Simulation summary

* 4H-carborundum in P63mc, Mo substituting for C (MoC), 4H phase, 1×10²⁰ cm⁻³ of off-center Mo_C(h) in the +2 charge state, akin to a vacancy-interstitial complex, without electron-phonon scattering: r2SCAN + T-matrix and Boltzmann transport (remark: this method missed its lab check on dopants that give free carriers; the defect's scattering is probably a little low) lattice thermal conductivity at 300 K (perpendicular to c) 124 W/(m K), lattice thermal conductivity at 300 K (along c) 114 W/(m K)